Simulation summary

DFT-r2SCAN run on an interstitial O2 molecule in amorphous In-Ga oxide (In:Ga = 3:1), at a site beside a void where it rests at charge 0 as a triplet O2 molecule, with O bonded to In at 2.64 Å, and O bonded to In at 2.51 Å, In at 2.51 Å (remark: a learned potential made the glass; not checked against measurements, and a related check on crystals missed; one site in one model; includes a lasting rearrangement of the glass) finished: effective correlation energy U = 0.72 eV
TASK run on interstitial H near the interfaces of HfO2 over SiO2 on Si(001), d = 0.2 Å into Si from interface 1, upper SiO2/Si(001) face, 2-fold Si coordination for q = +1, 1-fold for q = -1 (remark: one site in one model; the same calculation in HSE06 missed its lab check) finished: effective correlation energy U (charge 0) = -0.02 eV